cubic ErSb(100)/body-centered tetragonal In(001) stack / r2SCAN+rVV10 / work of separation (WoS) 0.802 J m-2 / shortest interatomic distance across the interface 2.98 angstrom / ΔΦ (film relative to the substrate) 0.118 eV
hexagonal GaS(0001)/4H SiC(0001)A stack / r2SCAN+rVV10 / shortest interatomic distance across the interface 2.63 angstrom
Fm-3m MgO(100) on I41/amd BaCu2O2(001), fit 2 / r2SCAN+rVV10 with HSE06 band edges / valence-band offset (film minus the substrate) -1.02 eV / conduction-band offset (film minus the substrate) 3.09 eV
cubic K₂SnCl₆(110)/tetragonal CuInSe₂(110) stack / r2SCAN+rVV10 / work of separation (WoS) 0.140 J m-2 / shortest interatomic distance across the interface 2.83 angstrom / interfacial dipole -0.460 eV
cubic NbO(100)/CrB-type NiB(010) stack / r2SCAN+rVV10 / work of separation (WoS) 4.28 J m-2 / shortest interatomic distance across the interface 2.40 angstrom / ΔΦ (film relative to the substrate) -2.15 eV
tetragonal AuI(001) with a cubic AlAs(110) overlayer / r2SCAN+rVV10 with HSE06 band edges / valence-band offset (film minus the substrate) -0.456 eV / conduction-band offset (film minus the substrate) -0.578 eV
junction between Ge₀.₄₀₆₂₅Si₀.₅₉₃₇₅ and Ge₀.₇₁₈₇₅Si₀.₂₈₁₂₅ (substrate: Ge(001)) / HSE06 + SOC / conduction-band offset (second layer minus the first layer) 0.319 eV / valence-band offset (first layer minus the second layer) -0.159 eV / theoretical Eg(first layer) 0.614 eV / theoretical Eg(second layer) 0.774 eV
monoclinic AlGa₃N₄(010) [wurtzite (11-20)]/chalcopyrite MgGeP₂(100) stack / r2SCAN+rVV10 / work of separation (WoS) 1.28 J m-2 / shortest interatomic distance across the interface 1.78 angstrom / interfacial dipole -0.325 eV
Cmcm InVO4(001) on Fm-3m RbH(110), fit 2 / r2SCAN+rVV10 with HSE06 band edges / valence-band offset (film minus the substrate) -2.47 eV / conduction-band offset (film minus the substrate) -1.73 eV
orthorhombic PtF₄(100)/rhombohedral LiCoO₂(0001) stack / r2SCAN+rVV10 / work of separation (WoS) 2.05 J m-2 / shortest interatomic distance across the interface 1.82 angstrom / interfacial dipole 7.59 eV
Ag(001) on V2O5(001) (shcherbinaite structure) / r2SCAN+rVV10 / interfacial separation 1.72 angstrom
Fm-3m Al(100) on I-42d CuInSe2(110), fit 2 / r2SCAN+rVV10 (remark: this method failed a lab check: work of separation) / work of separation (WoS) 0.804 J m-2
AlB2-type YSi₂(101̄0)/hexagonal BaAgSb(0001) stack, lattice match 2 / r2SCAN+rVV10 (remark: this method failed a lab check: work of separation) / work of separation (WoS) 0.685 J m-2
BeCdSn2P4 (I-4) / DFT-r2SCAN / volume per atom 22.6 A^3/atom
tetragonal PdS(110) with a cubic C(111) overlayer / r2SCAN+rVV10 with HSE06 band edges / conduction-band offset (film minus the substrate) 3.59 eV
tetragonal Hf₅Te₄(110)/trigonal La₂O₂S(0001) stack / r2SCAN+rVV10 / shortest interatomic distance across the interface 2.02 angstrom / interfacial dipole 1.42 eV
Fm-3m SrS(100) on R-3 Ba2BiSbO6(01-12) / r2SCAN+rVV10 / shortest interatomic distance across the interface 2.46 angstrom
Pmc21 AlGaN2(100) [wurtzite (11-20)] on F-43m GaAs(110) / r2SCAN+rVV10 with HSE06 band edges / valence-band offset (film minus the substrate) -2.06 eV / conduction-band offset (film minus the substrate) 1.02 eV
Pnma PtGe(011) on Pnma CaH2(001) / r2SCAN+rVV10 / shortest interatomic distance across the interface 1.68 angstrom / interfacial dipole 2.37 eV
cubic InP(111)A with a cubic Mg₂Sn(111) overlayer, lattice match 3 / r2SCAN+rVV10 with HSE06 band edges / valence-band offset (film minus the substrate) 0.942 eV / conduction-band offset (film minus the substrate) -0.399 eV
orthorhombic Li₂PdO₂(001)/monoclinic Ga₂O₃(100) stack / r2SCAN+rVV10 / work of separation (WoS) 1.17 J m-2 / shortest interatomic distance across the interface 1.86 angstrom / interfacial dipole -1.11 eV
R-3m PtCoO2(0001) on I41/a CaZnF4(112) / r2SCAN+rVV10 with HSE06 band edges (remark: this method failed a lab check: a barrier's change between two metals on one substrate) / n-type Schottky barrier 2.33 eV / p-type Schottky barrier 5.49 eV
1L-CaI₂/1L-In2Se3-tet / r2SCAN+rVV10 with HSE06 band edges / conduction-band offset (top layer minus the bottom layer) 1.55 eV
FeZr on a-HfO₂ / DFT-r2SCAN (remark: a learned potential made the glass; this method failed a lab check: effective work function on HfO₂) / gate electrode EWF 3.56 eV
AlLa₂Sb₄ (P4̄m2) / r2SCAN+rVV10 / volume per atom 29.3 A^3/atom
WSi₂/GaSb(100) contact / DFT-r2SCAN / interfacial energy σ 2.14 J m-2
hexagonal ZnO(101̄0)/orthorhombic MgTi₂O₅(110) stack / r2SCAN+rVV10 / work of separation (WoS) 1.74 J m-2 / shortest interatomic distance across the interface 2.02 angstrom / interfacial dipole -0.0229 eV
Fm-3m Ag(100) on Pnma BiCuS2(001) / r2SCAN+rVV10 / shortest interatomic distance across the interface 2.63 angstrom / interfacial dipole -0.357 eV
junction between Ga₀.₃₇₅In₀.₆₂₅P and AlAs (substrate: GaAs(110)) / HSE06 + SOC / conduction-band offset (second layer minus the first layer) 0.0533 eV / valence-band offset (first layer minus the second layer) 0.155 eV / theoretical Eg(first layer) 1.76 eV / theoretical Eg(second layer) 1.97 eV
F-43m BeSe(111)A on Pnma SrTa2O6(101) / r2SCAN+rVV10 / work of separation (WoS) 1.15 J m-2 / shortest interatomic distance across the interface 1.55 angstrom / interfacial dipole 1.84 eV
P4/nmm NaMgAs(001) on P42/nmc ZrO2(100), fit 2 / r2SCAN+rVV10 / work of separation (WoS) 0.757 J m-2 / shortest interatomic distance across the interface 2.16 angstrom / interfacial dipole -0.639 eV
AlGeTe₃ (P3̄1m) / r2SCAN+rVV10 / net magnetization 0.00 μB/atom